Within PBEsol, SnK4SiO6 (P21/m, No. 11) is found to have an energy of mixing from K2SnO3 and K2SiO3 in the Pnma structure of 35.28 meV/atom. NbZr3Hf2N6 (P2/m, No. 10) was studied in PBEsol, where its density of states within about 0.4 eV of the Fermi level equals 0.330 states/eV per atom.